Simulation summary

DFT-r2SCAN predicts that Mg1 Pt2 Zr1 (Fm-3m) has a theoretical band gap with spin-orbit coupling of 0.00 eV. r2SCAN+U predicts that Lu1 Mn3 O12 Ra4 (R-3m) has a theoretical band gap with spin-orbit coupling of 0.00 eV. DFT-r2SCAN gives Ca2Ni2Sn (Immm) a theoretical band gap with spin-orbit coupling of 0.00 eV. DFT-r2SCAN gives Au1 Pd6 Ti1 (P4/mmm) a theoretical band gap with spin-orbit coupling of 0.00 eV. DFT-r2SCAN gives N6 Np2 Pu3 U1 (C2/m) a theoretical band gap with spin-orbit coupling of 0.00 eV. r2SCAN+rVV10 predicts that Ac1 La2 Sb3 (Immm) has a theoretical band gap with spin-orbit coupling of 0.00 eV. r2SCAN+rVV10 gives Sc2 Te4 Zn1 (Fd-3m) a theoretical band gap with spin-orbit coupling of 0.00 eV. r2SCAN+rVV10 predicts that As2 La6 Se1 Te3 (C2/m) has a theoretical band gap with spin-orbit coupling of 0.00 eV. r2SCAN+rVV10 predicts that Cd1 K2 Sb2 (C2/m) has a theoretical band gap with spin-orbit coupling of 0.00 eV. r2SCAN+rVV10 gives Ta1 Te5 (Cmcm) a theoretical band gap with spin-orbit coupling of 0.00 eV. DFT-HSE06 predicts that As4 Hf2 Ni1 Pd3 Ti1 (Pm) has a theoretical band gap with spin-orbit coupling of 0.00 eV. DFT-HSE06 gives Ni1 Sn1 Te1 (Pmn2_1) a theoretical band gap with spin-orbit coupling of 0.00 eV. r2SCAN+rVV10 predicts that Cu1 Hg1 I6 U1 (C2) has a theoretical band gap with spin-orbit coupling of 0.00 eV. DFT-r2SCAN predicts that Al2 Au4 Ca1 Zn1 (R-3m) has a theoretical band gap with spin-orbit coupling of 0.00 eV. DFT-r2SCAN gives Mn1 Sn2 Ti6 (P-62m) a theoretical band gap with spin-orbit coupling of 0.00 eV. DFT-r2SCAN gives Pd2 Rb2 S4 U1 (C2/m) a theoretical band gap with spin-orbit coupling of 0.00 eV. DFT-r2SCAN predicts that La2PtCu (Pmc21) has a theoretical band gap with spin-orbit coupling of 0.00 eV. DFT-r2SCAN gives Am1 O6 Sr2 V1 (Fm-3m) a theoretical band gap with spin-orbit coupling of 0.00 eV. DFT-r2SCAN predicts that In2 La2 Sn1 (C2/m) has a theoretical band gap with spin-orbit coupling of 0.00 eV. DFT-HSE06 predicts that MgAl6O10 (Cm) has a theoretical band gap with spin-orbit coupling of 4.81 eV. r2SCAN+rVV10 predicts that Ir1 La3 S2 (I4/mmm) has a theoretical band gap with spin-orbit coupling of 0.00 eV. DFT-HSE06 predicts that Sb1 Sc3 Te3 (I4_132) has a theoretical band gap with spin-orbit coupling of 0.00 eV. DFT-r2SCAN gives Au1 Sr2 Zn3 (Fmmm) a theoretical band gap with spin-orbit coupling of 0.00 eV. DFT-HSE06 gives NiPtTe2 (R3m) a theoretical band gap with spin-orbit coupling of 0.00 eV.